DFT results

formula, space group, functional, remark, bulk modulus K [GPa]
Ni₂Co₃Mn₃N₂, "Pmmm, #47", PET-OMat-S (machine-learned potential), -, 125
ReMo₂WSe₈, "Pmm2, #25", GFN1-xTB (tight binding), doubtful: it relaxed to a cell whose proportions differ from the given one's by over 8%, 44